Simulation summary

Compound  System  Theory  Remark  Result
SiO2 (amorphous, 4.1 surface OH per nm²)  C atom (in a molecule with no bond to the surface; bonded to 2 H, O and C; one of 4 alike) of intact adsorbed Si(OEt)4, areal coverage of 0.69 per square nanometer  r2SCAN+rVV10  one small patch, and a learned potential made the glass; the surface is metastable, as it has a lower form  smallest bonded C–H distance 1.09 Å; maximum C–H bond length 1.10 Å; bond length d(C-O) 1.44 Å; bonded C–C distance 1.51 Å; height above the topmost non-hydrogen atom of the adsorbate-free surface 2.2 Å
Mo(110) (clean surface)  C atom (bonded to 3 H and N; 5.1 Å above the adsorbate-free surface's top heavy atom; one of 4 alike) of intact adsorbed Sn(NMe2)4, areal coverage of 0.89 per square nanometer  r2SCAN+rVV10  at best metastable, as a reacted form is lower  smallest bonded C–H distance 1.09 Å; maximum C–H bond length 1.10 Å; bond length d(C-N) 1.45 Å